Simulation summary

Intact adsorbed SiMe3(OMe) on SiO2(101) (α-cristobalite, single SiOH: 4.9 nm⁻²) (coverage 0.61 per nm²) was studied in r2SCAN on r2SCAN+rVV10 geometries, where its vacuum-level shift upon adsorption (vs. the adsorbate-free surface) equals -0.41 eV.